First-principles data

With one-shot HSE06 on r2SCAN+rVV10 orbitals and geometries, we obtain for a free-standing (100) slab of polar orthorhombic (Pca21) Hf0.5Zr0.5O2 with 6 cation layers (polar axis c, Hf and Zr in alternate planes, 1×2 cell, bare, doped with 1 Be for Hf and 1 O vacancy per 51 Å² cell, dopants in the outermost cation layer at the face with the lower vacuum level before doping) (remark: not checked against measurements; the k-mesh can miss a band edge) an ionisation energy (face with the higher vacuum level before doping) of 8.36 eV, an ionisation energy (face with the lower vacuum level before doping) of 8.15 eV, an electron affinity (face with the higher vacuum level before doping) of 3.03 eV, an electron affinity (face with the lower vacuum level before doping) of 2.82 eV and a calculated band gap (counting any surface states) of 5.32 eV. With HSE06 on r2SCAN+rVV10 geometries, we obtain for a free-standing (011) film of 3 cation layers cut from non-polar orthorhombic (Pbcn) HfO2 (indexed on a 4.9 × 5.7 × 5.2 Å cell, bare) (remark: not checked against measurements; it may have no barrier to the lower form; only metastable; the k-mesh can miss a band edge) an ionisation energy (face with the higher vacuum level) of 7.70 eV, an ionisation energy (face with the lower vacuum level) of 7.55 eV, an electron affinity (face with the higher vacuum level) of 3.07 eV, an electron affinity (face with the lower vacuum level) of 2.92 eV and a calculated band gap (counting any surface states) of 4.63 eV.